Simulation summary

[vdW-DF-C09] Rh3Al4 [R-3m]: D(E) averaged from about 0.2 eV below to about 0.2 eV above EF = 0.474 states/eV per atom